TiCrC (space group P3m1), on the lattice of TiWC
functional: PBE
mean NN distance: 2.063 Å
⟨dNN⟩ (Cr site, 3-fold coordination): 2.019 Å